Simulation summary

When individual Cd atom on a free-standing 1H-MoSe2 monolayer in which O occupies one Se site of the upper Se plane (transition state for permeation through the layer) is calculated with r2SCAN+rVV10, the d_min(Cd–Mo) is 2.56 Å and the energy cost of deforming the sheet is 5.77 eV.